Task: estimate the r2SCAN result for an O atom (bonded to 2 In and 1 Ga; 3.06 Å from the defect) at an O vacancy holding one H (charge -1; as H on metal; the missing O was bonded to 2 In and 1 Ga; nearest metals Ga at 1.8 Å, In at 2.2 Å, In at 2.2 Å, Ga at 3.4 Å and In at 3.5 Å) in amorphous oxide with a metal composition of In:Ga:Zn = 2:3:1 (remark: not checked against measurements; a learned potential made the glass; it may ionize in a larger cell; metals trap two of the electrons, and in HSE06 such forms are almost never as stable as charge +1; includes a lasting rearrangement of the glass; without the cell's charged background, about 0.2 eV higher per unit of positive charge; with the core hole its sign may differ).
Answer: initial-state O 1s core-level shift (CLS) from the mean O binding energy in the defect-free film -0.22 eV and defect-induced initial-state shift in the O 1s binding energy of the same atom 0.04 eV

Q: What does r2SCAN give for an O atom (bonded to 2 In and 1 Ga; to 2 In, 1 Ga and 1 Zn without the defect; 2.34 Å from the defect) at an O vacancy holding one H (charge -1; as H on metal; the missing O was bonded to 2 In, 1 Ga and 1 Zn; nearest metals Zn at 1.9 Å, In at 2.0 Å, In at 2.5 Å, Ga at 2.6 Å and Zn at 3.2 Å) in amorphous oxide with a metal composition of In:Ga:Zn = 2:1:2 (remark: not checked against measurements; a learned potential made the glass; metals trap two of the electrons, and in HSE06 such forms are almost never as stable as charge +1; without the cell's charged background, about 0.2 eV higher per unit of positive charge; with the core hole its sign may differ)?
A: The initial-state O 1s core-level shift (CLS) from the mean O binding energy in the defect-free film is 0.09 eV and the defect-induced initial-state shift in the O 1s binding energy of the same atom is 0.40 eV.

Task: estimate the r2SCAN result for an O atom (bonded to 1 In, 1 Ga and 1 Zn; 3.39 Å from the defect) at interstitial H (charge -1; as a hydroxyl; nearest metals In at 2.6 Å, Zn at 2.6 Å, Ga at 2.7 Å, In at 2.7 Å and In at 2.7 Å) in am-InGaZnO4 (remark: not checked against measurements; a learned potential made the glass; metals trap two of the electrons, and in HSE06 such forms are almost never as stable as charge +1; without the cell's charged background, about 0.2 eV higher per unit of positive charge; with the core hole its sign may differ).
Answer: initial-state O 1s core-level shift (CLS) from the mean O binding energy in the defect-free film 0.06 eV and defect-induced initial-state shift in the O 1s binding energy of the same atom -0.12 eV

Q: What does r2SCAN give for an O atom (bonded to 2 In and 1 Zn; 2.77 Å from the defect) at an O vacancy (charge 0; the missing O was bonded to 3 In and 1 Zn; nearest metals Zn at 1.8 Å, In at 1.9 Å, In at 2.1 Å, In at 2.2 Å and In at 3.6 Å) in amorphous oxide with a metal composition of In:Ga:Zn = 2:1:1 (remark: not checked against measurements; a learned potential made the glass; includes a lasting rearrangement of the glass; with the core hole its sign may differ)?
A: The initial-state O 1s core-level shift (CLS) from the mean O binding energy in the defect-free film is -0.65 eV and the defect-induced initial-state shift in the O 1s binding energy of the same atom is 0.07 eV.